DFT results

Mg diffusion along the Σ13 (320)[001] symmetric tilt grain boundary in fcc Cu by DFT-PBEsol (remark: the same calculation in r2SCAN missed its lab check) -> migration barrier of the pair of substitutional Mg and a vacancy on Cu sites (along [001]) 1.30 eV, migration barrier of the pair of substitutional Mg and a vacancy on Cu sites (along [2-30]) 1.65 eV, migration barrier of the Mg interstitial or interstitialcy (along [001]) 1.38 eV, migration barrier of the Mg interstitial or interstitialcy (along [2-30]) 2.11 eV